[PBE+U] Gd2NCl2I (Pbcn): formation energy = -2.19 eV per atom
[DFT-PBEsol] Cd5SeTe4 (R3m): lattice constant a = 4.538 Å, lattice constant c = 55.49 Å, density = 5.798 g/cm³, mean distance to the nearest neighbour = 2.757 Å